First-principles data

- Al2Ga2CdZn3Ca2 in C2, no. 5: PET-OMat-S (machine-learned potential) bulk modulus 53 GPa
- AlInO3 in R32, no. 155: GGA-PBEsol bulk modulus 201 GPa
- Al3Ga4P7 in R3m, no. 160: PET-OMAD-S (machine-learned potential) bulk modulus 80 GPa
- Ru3W5 in Pm, no. 6: GGA-PBEsol bulk modulus 320 GPa
- Pt5Pd3 in Amm2, no. 38: r²SCAN bulk modulus 234 GPa
- ZrHgSe2 in R-3m: PET-OMAD-S (machine-learned potential) bulk modulus 24 GPa
- SnAg4Au in C2/m, no. 12: MACE-MPA-0 (machine-learned potential) bulk modulus 76 GPa
- Hg8SeTe7 in P3m1, no. 156: Stillinger-Weber (force field) bulk modulus 43 GPa
- GaB4P4Sb in Imm2, no. 44: PET-OMAD-S (machine-learned potential) bulk modulus 129 GPa
- Mn4TiNb in F-43m, no. 216: r²SCAN (remark: doubtful) bulk modulus 172 GPa
- SnGa2SiSe2 in R3m, no. 160: r2SCAN+rVV10 bulk modulus 36 GPa
- NaK2Br3 in Immm, no. 71: vdW-DF bulk modulus 18 GPa
- LaAgTe2 in P212121: MACE-MPA-0+D3(BJ) (machine-learned potential) bulk modulus 38 GPa
- TlAgS in Pnma, no. 62: GGA-PBEsol bulk modulus 31 GPa
- NbTaMo4 in Cmmm: GGA-PBEsol bulk modulus 254 GPa
- AlTl2H5 in P4/mmm, no. 123: PET-OMAD-S (machine-learned potential) bulk modulus 29 GPa
- PdBa2O4 in Cmmm, no. 65: GGA-PBEsol bulk modulus 86 GPa
- PbCdO3 in R-3, no. 148: GGA-PBEsol bulk modulus 125 GPa
- BiLi3S4 in I-42m, no. 121: PET-OMAD-S (machine-learned potential) bulk modulus 31 GPa
- InNi5 in Cmmm, no. 65: PET-OMat-S (machine-learned potential) bulk modulus 169 GPa
- ScS in P6_3/mmc, no. 194: GGA-PBEsol bulk modulus 109 GPa
- InB3N4 in P-4m2, no. 115: GFN1-xTB (tight binding) bulk modulus 246 GPa
- Cd2Hg2SeTe3 in Fmm2, no. 42: r²SCAN bulk modulus 43 GPa
- SnNi2O4 in Fd-3m, no. 227: GGA-PBEsol (remark: not the ground state) bulk modulus 185 GPa